Simulation summary

Compound, Space group, System, Functional, Remark, Result
bare m-ZrO2(-111) surface, -, "etch step *OH + *OH → *O + H2O(g) (H2O forming from OH and a neighbouring OH; once the site has reacted with 2 HF), 1.33 nm² cell", HSE06-D3(BJ)//r2SCAN+rVV10, not checked against measurements; a better way to the gas may need less, desorption energy of the gaseous product 1.69 eV
hexagonal GaN, -, "gold at the gallium position (Au_Ga), charge -1, spin 1/2, about C3v symmetry, nucleus: Ga with 4 N at 1.95 to 1.96 Å, 5.15 Å from the atom with the most spin", hybrid DFT (HSE06), -, quadrupole coupling eQVzz/h of ⁶⁹Ga 0.43 MHz; net spin on the atom (in its Voronoi cell) 0.004 electrons; net s spin on the atom (in its PAW sphere) 0.001 electrons; net p spin on the atom (in its PAW sphere) 0.002 electrons
surface reaction Rh(acac)(CO)2* → Rh(CH3C(O)CHC(CH2)O)(CO)2* + H* on the Rh(211) surface carrying 5.6 preadsorbed Al per square nanometre, -, "1.78 nm² cell, acac: acetylacetonate", rev-vdW-DF2, -, C-H distance in the transition state (breaking bond) 1.63 Å; magnitude of the transition state's imaginary frequency (rigid slab) 879 cm-1; net Bader charge on the adsorbate in the transition state -2.21 e; zero-point correction to the forward barrier -0.19 eV
ZrC, "Fm-3m, no. 225", "tungsten at the zirconium position (W_Zr), rich limits set by the pure elements or spontaneous vacancies, ignoring other compounds", DFT (r2SCAN), not checked against measurements, "solution energy (Zr-rich, W from bulk W) 0.91 eV; solution energy (C-rich, W from bulk W) -0.23 eV"
"bare Ge(100), with buckled dimers (p(2×2))", -, "surface Ge atom (bonded to 3 Ge, and to I of the adsorbate; 0.6 Å below the adsorbate-free surface's top heavy atom; one of 3 alike) beside intact adsorbed HfI4, coverage 0.78 per nm²", r2SCAN+rVV10, -, shortest bond length Ge-Ge 2.46 Å; longest bond length Ge-Ge 2.57 Å; bond length Ge-I (to the adsorbate) 2.92 Å
gaseous Mo(NtBu)(NH2)2, -, name: diamido(tert-butylimido)molybdenum, G0W0@ωB97X-D3(BJ)//ωB97X-D3(BJ), not checked against measurements; a ground state's spin is unsure, "binding energy of occupied level 7 (counted from the highest, with levels of like energy grouped) 12.5 eV; binding energy of occupied level 8 (counted from the highest, with levels of like energy grouped) 13.1 eV; binding energy of occupied level 9 (counted from the highest, with levels of like energy grouped) 13.1 eV; binding energy of occupied level 10 (counted from the highest, with levels of like energy grouped) 13.9 eV; binding energy of occupied level 11 (counted from the highest, with levels of like energy grouped) 14.0 eV; binding energy of occupied level 12 (counted from the highest, with levels of like energy grouped) 15.2 eV"
OH-terminated α-cristobalite SiO2(101) with 4.9 single Si-OH groups per nm², -, "band of the Si-O stretch of OH bonded to Si (mixed with the bend of OH bonded to Si; the lower in wavenumber of 2 such; one mode per cell) at the reacting site after the step O-HfCl2(OH)* + H2O → O-HfCl(OH)2* + HCl (earlier: HfCl4 binds at O-H and loses Cl as HCl, then H2O replaces the grafted group's Cl with OH, releasing HCl), 1.6 nm² cell", DFT-PBEsol, such values missed their lab check in r2SCAN+rVV10; the product may have lower forms, harmonic wavenumber 943 cm-1
the reactant complex of the gas-phase ligand exchange HfH2Cl2 + BH3 → HfH3Cl + BH2Cl, -, singlet, r2SCAN-D4//ωB97X-D3(BJ), not checked against measurements, enthalpy at 298 K relative to the separated reactants -242.2 kJ/mol
O vacancy near the interface of amorphous Al2O3 on monolayer WSe2, -, "4.8 Å into the amorphous Al2O3 from interface 1, at a site bonded to 3 Al", TASK, one site in one model; one charge is only metastable; includes a wider rearrangement of the stack; a lower structure may be missing; the same calculation in HSE06 missed its lab check, transition level above valence band of monolayer WSe2 (+2/+1) 1.58 eV
IrAl, "Pm-3m, no. 221", "vanadium diffusion by exchange with a vacancy, on Al's site, paired with a vacancy of Al", PBEsol on r2SCAN geometries, not checked against measurements; activation energies built on it missed their lab check, migration barrier (in all three dimensions) 3.36 eV; top of the highest hop in which the guest moves (above the lowest guest-vacancy pair) 3.36 eV
"trisilylamine adsorbed on hydroxylated monoclinic HfO2(001), with 7.6 bridging OH per nm²", -, "coverage 0.95 per nm², intact", rev-vdW-DF2//r2SCAN+rVV10, not checked against measurements, adsorption energy (negative if bound) -0.68 eV
bare hexagonal La2O3(0001), -, "etch step HCl(g) → Cl (on 2 La) + H (on 1 O), with the surface's La-O formed (HCl splitting its H-Cl bond, starting over La and O), 1.20 nm² cell", r2SCAN+rVV10, -, "highest occupied level of the slab (before the step, relative to vacuum) -5.80 eV; lowest unoccupied level of the slab (before the step, relative to vacuum) -1.34 eV; change in the cell's outward dipole (with the products adsorbed, from the surface before the step) -0.29 e Å"
Pt(111)/wz-AlN(0001)/Pt(111) heterostructure under short-circuit conditions, -, "8 cation planes thick, fcc Pt strained to fit the film, abrupt single-domain model, with 1/3 N removed and 1/3 O added for each outermost cation at its top interface, polarized away from the top interface", PBEsol on r2SCAN+rVV10 geometries, the same calculation in HSE06 missed its lab check; an electrode reconstructed, electron barrier (interface that the polarization points away from) 2.88 eV; electron barrier (interface that the polarization points toward) 2.99 eV; hole barrier (interface that the polarization points away from) 1.35 eV; hole barrier (interface that the polarization points toward) 1.24 eV
ordered Ga0.25Al0.75P, "P-43m, no. 215", "lead at the gallium position (Pb_Ga), an ordered alloy", hybrid DFT (HSE06), this method missed its lab check on levels, emission width at 300 K (hole capture at charge 0) 0.30 eV
"aqueous conversion of [RuO2(C6H6O7)(H2O)] (trigonal bipyramidal, triplet, ligand bound by 1 alcohol O and 1 carboxyl O, protonated at carboxyl O ×2) to [RuO(C6H6O7)(OH)2] (square pyramidal, singlet, ligand bound by 1 alcohol O and 1 carboxyl O, protonated at carboxyl O ×2)", -, "balanced by liquid water; ligand, in any protonation state: citrate", r2SCAN-D4/SMD//B3LYP-D4 with no outer waters, not checked against measurements, standard Gibbs energy change at 25 °C -21.3 kJ/mol
reaction in which water breaks the Si-F bond of aqueous Si(OH)3-F, -, "no further explicit waters, etchant at 1 mol/L, associative path", r2SCAN-D4/SMD//B3LYP-D4, "this method missed its lab check; in ωB97M-V/SMD it lies below a neighboring minimum, so is no barrier from that side", "Gibbs energy of the first transition state relative to the separated reactants (Si-O forms, 25 °C) 33.9 kJ/mol"
one carbon atom introduced into the amorphous Ru70Ta30 structure, -, "in one cell, at the highest saddle of the easiest endless path, with nearby atoms Ru 1.98, Ru 1.98, Ru 2.04, Ru 2.09, Ta 2.21, Ta 2.55 Å away", DFT (r2SCAN), a learned potential made the glass, Bader charge of C -1.01 e; rough partial volume of C 5.9 Å³; largest displacement of a host atom (one of Ta) 0.36 Å
amorphous form of AlOF, -, "ligand transfer F* + GeCl4 → Cl* + GeFCl3, which hands Cl to a top Al atom (originally bonded to 4 F and 2 O), 1.39 nm² cell", RPBE//r2SCAN+rVV10, not checked against measurements; one site of one small amorphous model; the starting site has a lower form, "adsorption energy before reaction (negative if bound) 0.39 eV; reaction energy (from the separated reactants to the separated products) 0.53 eV; reaction energy (from the separated reactants to the adsorbed products, before desorption) 0.52 eV; desorption energy of the gaseous product 0.00 eV"
C, "Fd-3m, no. 227", "beryllium–vacancy pair (Be_C–V_C), charge -2, spin 1, about C3v symmetry", DD-PBE0 on HSE06 geometries, -, net spin on all the Be atoms -0.01 electrons; net spin on all the C atoms 2.01 electrons
gaseous SeMe(NEt2), -, name: (diethylamido)(methyl)selenium, ωB97X-D3(BJ), -, zero-point energy 4.832 eV
gaseous Nb(O)Et3, -, name: triethyloxoniobium, ωB97X-D3(BJ), -, Nb-O distance 1.689 Å; Nb-C distance (center to ligand) 2.151 Å; smallest C-Nb-C angle 110 degrees; largest C-Nb-C angle 112 degrees; smallest C-Nb-O angle 106 degrees; largest C-Nb-O angle 109 degrees
4H-SiC, -, "scandium-hydrogen pair (Sc_Si–H_i), 4H polytype, charge 0, on the Si site with 4 C at 1.88 to 1.89 Å, atom: C with 1 H at 1.08 Å, 3 Si at 1.90 to 1.91 Å and 1 Sc at 2.16 Å, 1.1 Å from the defect", r2SCAN ΔSCF, such values missed their lab check, initial-state part of the C 1s shift (relative to the same site in the perfect crystal) 0.50 eV; final-state (screening) part of the C 1s shift (relative to the same site in the perfect crystal) 0.09 eV
clean Si0.75Ge0.25(001)(2×1), -, "band of the wag of AsH2 bonded to Si (one mode per cell) at the reacting site after the step AsH3(g) → AsH2* + H* (at the two atoms of one dimer (bare Si and bare Si)), 2.4 nm² cell", DFT-PBEsol, "not checked against measurements; the product may have lower forms; rough, from few k-points", "infrared intensity (per cell, summed over both in-plane directions) 43 km/mol"
"aniline adsorbed on AlN(0001), with OH on three in four of the top Al atoms and H2O on the rest", -, "coverage 1.00 per nm², intact", rev-vdW-DF2//r2SCAN+rVV10, "not checked against measurements; the slab has an unscreened polarization field; the surface is metastable, as it has a lower form", adsorption energy (negative if bound) -0.62 eV
silicon at a Σ = 19 (331)[1-10] symmetrical tilt boundary in an fcc aluminum bicrystal, -, one solute atom per 0.87 nm², DFT (r2SCAN), not checked against measurements, free-surface segregation energy from a substitutional site in bulk Al (negative if bound) (solute left where the cleavage finds it) -0.28 eV
N diffusion along the coincidence interface of Rh(111) with β-Si3N4(0001), -, "matched at 25:3 surface cells, rotated by 30°, Si3N4 strained by 2% and 2%", DFT-PBEsol, the same calculation in r2SCAN missed its lab check; an idealized interface, migration barrier of the interstitial N (along [-101]) 1.33 eV; migration barrier of the interstitial N (along [1-21]) 1.33 eV
transition state for O penetration into the Ru(0001) surface, -, "the most weakly bound atom of an adsorbed layer of 10.5 O atoms/nm² (6 per cell), with the others left on the surface, between its most stable site on the surface and that up to 2.15 Å deep", rev-vdW-DF2, -, height of O above the clean surface's top atoms -0.14 Å; distance from O to the nearest Ru 1.94 Å; distance from O to the nearest other O of the layer 2.62 Å; Bader charge of O -0.91 e
Ga dangling bond with three N back-bonds and added NH2 near the Si3N4 interface on the polar faces of Al0.25Ga0.75N, -, "0.6 Å into the Al0.25Ga0.75N from interface 1, the metal face, (0001), of Al0.25Ga0.75N against Si3N4", hybrid DFT (HSE06), one site in one model; the passivant also bonds to other atoms; its depth differs with its charge, net spin moment (charge state 0) 0.00 μB
H interstitial near the Al2SiO5/GaN(0001) interface, -, "3.3 Å into the amorphous Al2SiO5 from interface 2, the N face, (000-1), of GaN against Al2SiO5, bonded to 1 O at charge +1, bonded to 2 Al at charge -1", hybrid DFT (HSE06), one site in one model; one charge is only metastable; this method missed its lab check; includes rebonding, mass-weighted displacement ΔQ between the charge states (+1/0) 8.6 amu^½ Å
amorphous In-Ga-Zn oxide (In:Ga:Zn = 3:2:1), -, "O atom (bonded to 1 In and 2 Ga; 3.50 Å from the defect) at interstitial H (charge -1; as H on metal; nearest metals Ga at 1.7 Å, Zn at 1.7 Å, Ga at 2.4 Å, In at 2.9 Å and In at 2.9 Å)", DFT (r2SCAN), "not checked against measurements; a learned potential made the glass; usually not the lowest form at this charge; without the cell's charged background, about 0.2 eV higher per unit of positive charge; with the core hole its sign may differ", initial-state O 1s binding-energy shift (relative to its element's mean in the defect-free film) -0.53 eV; initial-state O 1s binding-energy shift (relative to the same atom without the defect) -0.12 eV
interstitially incorporated W in amorphous Ru46W28N26, -, "relaxed from the largest voids, mean over sites", PBEsol on r2SCAN geometries, not checked against measurements; a learned potential made the glass, solution energy (against bulk W) 0.14 eV
CuAu-type In0.5Ga0.5As, -, "sulfur-hydrogen pair (S_As–H_i), In and Ga in alternate (001) planes (the real alloy is mostly random), charge 0, Cs symmetry, local vibrational mode: the highest of 5, mainly a stretch of Ga-H", RPBE at r2SCAN's lattice, -, "harmonic wavenumber (64-site cell, one k-point) 1599 cm-1"